Simulation summary

Ni2Si2Yb in I4/mmm by DFT (r2SCAN) -> B_0 130 GPa
AuInS2 in Pccm by r²SCAN+rVV10 -> B_0 30 GPa
Y11In6Ge4 in I4/mmm by DFT (r2SCAN) -> B_0 70 GPa
Co7Ge6Hf4 in Im-3m by DFT (r2SCAN) -> B_0 175 GPa
Au3Sc in Pmmn by DFT (r2SCAN) -> B_0 135 GPa
PbPdYb in P-62m by DFT (r2SCAN) -> B_0 75 GPa
Ca3La3Si4 in Amm2 by DFT (r2SCAN) -> B_0 54 GPa
CFeO5 in P1 by r²SCAN+U+rVV10 -> B_0 64 GPa
C2Nb4PSb in P-6m2 by DFT (r2SCAN) -> B_0 203 GPa
LaY3 in R-3m by DFT (r2SCAN) -> B_0 35 GPa
ordered Mg0.75Cd0.25O in Pmmm by DFT (r2SCAN) -> B_0 160 GPa
Zr2OS3 in C2/m by DFT (r2SCAN) -> B_0 60 GPa
AgSr2 in C2/m by DFT (r2SCAN) -> B_0 19 GPa
CdO4V2 in I4_1/a by r²SCAN+U -> B_0 173 GPa
BaGe4Sr2 in Immm by DFT (r2SCAN) -> B_0 43 GPa
PrZn11 in I4_1/amd by DFT (r2SCAN) -> B_0 94 GPa
Mg30MnO32V in P4/mmm by r²SCAN+U -> B_0 167 GPa
CoMgSn4 in I4/mcm by DFT (r2SCAN) -> B_0 64 GPa
Ca2Pd2Zn in Immm by DFT (r2SCAN) -> B_0 69 GPa
La6OP2Se3 in C2/m by r²SCAN+rVV10 -> B_0 80 GPa
CoPt3 in Cmmm by DFT (r2SCAN) -> B_0 245 GPa
CoHfSi2Zr in C2/m by DFT (r2SCAN) -> B_0 167 GPa
Mg2N4TaTi in P2/m by DFT (r2SCAN) -> B_0 224 GPa
La2Pt3InGe4 in P-4m2 by DFT (r2SCAN) -> B_0 117 GPa